Simulation summary

r2SCAN meta-GGA gives iridium impurity atoms dissolved in TiC (space group Fm-3m) (rich limits from the elemental reference phases or the onset of spontaneous vacancy formation, neglecting secondary compound phases) (remark: not checked against measurements) an activation energy for interstitial diffusion at equilibrium under Ti-rich conditions, referenced to the most stable site of 6.89 eV and an activation energy for interstitial diffusion at equilibrium under C-rich conditions, referenced to the most stable site of 7.69 eV.
r2SCAN meta-GGA predicts that dissolved Pt in HfC (space group Fm-3m) (rich limits set by the pure elements or spontaneous vacancies, ignoring other compounds) (remark: not checked against measurements) has an activation energy for interstitial diffusion at equilibrium under Hf-rich conditions, referenced to the most stable site of 7.11 eV and an activation energy for interstitial diffusion at equilibrium under C-rich conditions, referenced to the most stable site of 6.62 eV.
optB86b-vdW on r2SCAN geometries predicts that dissolved Ni in RuSi (space group Pm-3m) (rich limits set by the pure elements or spontaneous vacancies, ignoring other compounds) (remark: not checked against measurements) has an activation energy for interstitial diffusion at equilibrium under Ru-rich conditions, referenced to the most stable site of 5.37 eV and an activation energy for interstitial diffusion at equilibrium under Si-rich conditions, referenced to the most stable site of 5.44 eV.
r2SCAN meta-GGA predicts that dissolved Ga in ZrSi2 (space group Cmcm) (rich limits set by the pure elements or spontaneous vacancies, ignoring other compounds) (remark: not checked against measurements) has an activation energy for interstitial diffusion at equilibrium under Zr-rich conditions, referenced to the most stable site of 4.84 eV and an activation energy for interstitial diffusion at equilibrium under Si-rich conditions, referenced to the most stable site of 4.05 eV.
PBEsol on r2SCAN geometries predicts that osmium impurity atoms dissolved in TaN (space group P-6m2) (rich limits from the elemental reference phases or the onset of spontaneous vacancy formation, neglecting secondary compound phases) (remark: not checked against measurements) has an activation energy for interstitial diffusion at equilibrium under Ta-rich conditions, referenced to the most stable site of 9.95 eV and an activation energy for interstitial diffusion at equilibrium under N-rich conditions, referenced to the most stable site of 12.61 eV.
optB86b-vdW on r2SCAN geometries gives rhodium impurity atoms dissolved in WC (space group P-6m2) (rich limits from the elemental reference phases or the onset of spontaneous vacancy formation, neglecting secondary compound phases) (remark: not checked against measurements) an activation energy for interstitial diffusion at equilibrium under W-rich conditions, referenced to the most stable site of 9.41 eV and an activation energy for interstitial diffusion at equilibrium under C-rich conditions, referenced to the most stable site of 9.90 eV.
optB86b-vdW on r2SCAN geometries gives antimony impurity atoms dissolved in Mo3Si (space group Pm-3n) (rich limits from the elemental reference phases or the onset of spontaneous vacancy formation, neglecting secondary compound phases) (remark: not checked against measurements) an activation energy for interstitial diffusion at equilibrium under Mo-rich conditions, referenced to the most stable site of 9.76 eV and an activation energy for interstitial diffusion at equilibrium under Si-rich conditions, referenced to the most stable site of 8.54 eV.
PBEsol on r2SCAN geometries gives dissolved In in W2C (space group P-31m) (rich limits set by the pure elements or spontaneous vacancies, ignoring other compounds) (remark: not checked against measurements) an activation energy for interstitial diffusion at equilibrium under W-rich conditions, referenced to the most stable site of 5.97 eV and an activation energy for interstitial diffusion at equilibrium under C-rich conditions, referenced to the most stable site of 6.08 eV.
optB86b-vdW on r2SCAN geometries gives rhenium impurity atoms dissolved in Ta2C (space group P-3m1) (rich limits from the elemental reference phases or the onset of spontaneous vacancy formation, neglecting secondary compound phases) (remark: not checked against measurements) an activation energy for interstitial diffusion at equilibrium under Ta-rich conditions, referenced to the most stable site of 8.61 eV and an activation energy for interstitial diffusion at equilibrium under C-rich conditions, referenced to the most stable site of 9.61 eV.